## CoAl15Pd8 (F-43m, no. 216)
DFT-HSE06 results
mean density of states in a window of roughly ±0.4 eV centred on EF: 0.337 states/eV per atom
spin polarization ratio near the Fermi energy: -0.34 %
largest local magnetic moment (spin contribution): 2.113 μ_B

## WSTe (R3m), sheet, 1 layer
r²SCAN+D3(BJ) results
remark: doubtful
ionization energy: 5.89 eV